When Cu2InBS4 (I-4) is calculated with DFT-r2SCAN (remark: signs depend on the cell's orientation), the piezoelectric polarisation per unit strain, e14 is -0.28 C/m2, the piezoelectric polarisation per unit strain, e15 is -0.06 C/m2, the piezoelectric polarisation per unit strain, e31 is -0.09 C/m2 and the piezoelectric polarisation per unit strain, e36 is -0.15 C/m2.
When CaSn3S4 (Pm) is calculated with r2SCAN+rVV10 and r2SCAN (remark: signs depend on the cell's orientation), the piezoelectric polarisation per unit strain, e31 is 0.28 C/m2, the piezoelectric polarisation per unit strain, e32 is -0.11 C/m2, the piezoelectric polarisation per unit strain, e33 is -0.35 C/m2 and the piezoelectric polarisation per unit strain, e35 is 0.09 C/m2.
When monoclinic MgCdSe₂ (Cm) is calculated with r2SCAN+rVV10 and r2SCAN (remark: signs depend on the cell's orientation), the piezoelectric polarisation per unit strain, e11 is -0.24 C/m2, the piezoelectric polarisation per unit strain, e12 is 0.11 C/m2, the piezoelectric polarisation per unit strain, e13 is 0.14 C/m2, the piezoelectric polarisation per unit strain, e15 is -0.10 C/m2, the piezoelectric polarisation per unit strain, e24 is 0.20 C/m2 and the piezoelectric polarisation per unit strain, e26 is 0.10 C/m2.
When tetragonal Gd₂Ge₂O₇ (P4₁2₁2) is calculated with r2SCAN and HSE06 (remark: signs depend on the cell's orientation), the piezoelectric polarisation per unit strain, e14 is -0.07 C/m2.
We ran DFT-r2SCAN on monoclinic Cu₂ZnSiTeSe₃ (Cm) (remark: signs depend on the cell's orientation) and found that its piezoelectric polarisation per unit strain, e31 is -0.05 C/m2, its piezoelectric polarisation per unit strain, e32 is 0.04 C/m2, its piezoelectric polarisation per unit strain, e33 is 0.03 C/m2 and its piezoelectric polarisation per unit strain, e35 is -0.01 C/m2.
We ran DFT-r2SCAN on tetragonal Na₂BaPbO₄ (I4̄2m) (remark: signs depend on the cell's orientation) and found that its piezoelectric polarisation per unit strain, e14 is -0.60 C/m2 and its piezoelectric polarisation per unit strain, e36 is -2.03 C/m2.
When α-Pb₃V₂O₈ (C2) is calculated with DFT-r2SCAN (remark: signs depend on the cell's orientation), the piezoelectric polarisation per unit strain, e14 is 0.42 C/m2, the piezoelectric polarisation per unit strain, e16 is -0.84 C/m2, the piezoelectric polarisation per unit strain, e21 is -1.51 C/m2, the piezoelectric polarisation per unit strain, e22 is -1.72 C/m2, the piezoelectric polarisation per unit strain, e23 is -0.48 C/m2 and the piezoelectric polarisation per unit strain, e25 is -0.23 C/m2.
When tetragonal Ag₂CdGeTe₄ (I4̄) is calculated with r2SCAN+rVV10 and r2SCAN (remark: signs depend on the cell's orientation), the piezoelectric polarisation per unit strain, e14 is -0.14 C/m2, the piezoelectric polarisation per unit strain, e15 is -0.02 C/m2, the piezoelectric polarisation per unit strain, e31 is -0.02 C/m2 and the piezoelectric polarisation per unit strain, e36 is 0.02 C/m2.
When monoclinic KVP₂S₇ (C2) is calculated with r2SCAN and HSE06 (remark: signs depend on the cell's orientation), the piezoelectric polarisation per unit strain, e14 is -0.04 C/m2, the piezoelectric polarisation per unit strain, e16 is 0.43 C/m2, the piezoelectric polarisation per unit strain, e21 is -0.07 C/m2, the piezoelectric polarisation per unit strain, e22 is 0.13 C/m2, the piezoelectric polarisation per unit strain, e23 is -0.09 C/m2 and the piezoelectric polarisation per unit strain, e25 is -0.01 C/m2.
When monoclinic HgZnS₂ (Cm) is calculated with DFT-r2SCAN (remark: signs depend on the cell's orientation), the piezoelectric polarisation per unit strain, e31 is 0.07 C/m2, the piezoelectric polarisation per unit strain, e32 is -0.31 C/m2, the piezoelectric polarisation per unit strain, e33 is 0.19 C/m2 and the piezoelectric polarisation per unit strain, e35 is -0.26 C/m2.
When monoclinic Fe₃B₇O₁₄ (Cc) is calculated with r2SCAN+U and HSE06 (remark: signs depend on the cell's orientation), the piezoelectric polarisation per unit strain, e11 is -0.25 C/m2, the piezoelectric polarisation per unit strain, e12 is 0.08 C/m2, the piezoelectric polarisation per unit strain, e13 is -0.09 C/m2, the piezoelectric polarisation per unit strain, e15 is 0.00 C/m2, the piezoelectric polarisation per unit strain, e24 is -0.02 C/m2 and the piezoelectric polarisation per unit strain, e26 is 0.13 C/m2.
When tetragonal MgZnGeO₄ (P4₁22) is calculated with DFT-r2SCAN (remark: signs depend on the cell's orientation), the piezoelectric polarisation per unit strain, e14 is -0.03 C/m2.
We ran r2SCAN+rVV10 and r2SCAN on triclinic InSe₃ (P1) (remark: signs depend on the cell's orientation) and found that its piezoelectric polarisation per unit strain, e21 is -0.05 C/m2, its piezoelectric polarisation per unit strain, e22 is -0.17 C/m2, its piezoelectric polarisation per unit strain, e23 is -0.44 C/m2, its piezoelectric polarisation per unit strain, e24 is 0.08 C/m2, its piezoelectric polarisation per unit strain, e25 is -0.01 C/m2 and its piezoelectric polarisation per unit strain, e26 is -0.09 C/m2.
We ran DFT-r2SCAN on triclinic Ge₅Si₁₁ (P1) (remark: signs depend on the cell's orientation) and found that its piezoelectric polarisation per unit strain, e21 is 0.00 C/m2, its piezoelectric polarisation per unit strain, e22 is 0.00 C/m2, its piezoelectric polarisation per unit strain, e23 is 0.00 C/m2, its piezoelectric polarisation per unit strain, e24 is 0.00 C/m2, its piezoelectric polarisation per unit strain, e25 is 0.00 C/m2 and its piezoelectric polarisation per unit strain, e26 is 0.00 C/m2.
We ran r2SCAN+rVV10 and r2SCAN on MgInGaTe4 (I-4) (remark: signs depend on the cell's orientation) and found that its piezoelectric polarisation per unit strain, e14 is 0.10 C/m2, its piezoelectric polarisation per unit strain, e15 is 0.04 C/m2, its piezoelectric polarisation per unit strain, e31 is 0.00 C/m2 and its piezoelectric polarisation per unit strain, e36 is 0.12 C/m2.
When monoclinic AuGeAs (C2) is calculated with DFT-r2SCAN (remark: signs depend on the cell's orientation), the piezoelectric polarisation per unit strain, e34 is 0.17 C/m2 and the piezoelectric polarisation per unit strain, e36 is -0.22 C/m2.